DFT results

## LaPt₂Zn₉ (space group I4₁/amd)
r2SCAN results
formation energy per atom: -0.49 eV/atom